W2RuAl3 (space group R-3m) by rSCAN -> calculated energy band gap 0.0 eV
ScPtAuCu (space group Pmmm), +1.5% biaxial strain in the (001) plane by HSE06 -> calculated energy band gap 0.0 eV
Ca3NP2Y (space group Immm) by HSE06 -> calculated energy band gap 1.4 eV
Ba2PtCu (space group R3m), -2.25% biaxial strain in the (0001) plane by PBEsol -> calculated energy band gap 0.0 eV